Calculated properties

| Compound | Space group | System | Method | Calculated band gap Eg [eV] |
|---|---|---|---|---|
| orthorhombic Ba₂IrPdIn₄ intermetallic | Amm2 | (110) facet, 9.8 Å slab | rev-vdW-DF2 | 0.0 |
| rhombohedral scandium indium selenide (Sc₂InSe) | R-3m | (11-20) facet, 7.3 Å slab | HSE06 | 0.0 |
| rhombohedral BaNiGa₂ intermetallic | R-3m | (11-20) facet, 10.4 Å slab | HSE06 | 0.0 |
| tetragonal BaCaLa intermetallic | P4/nmm | (100) facet, 9.8 Å slab | HSE06 | 0.0 |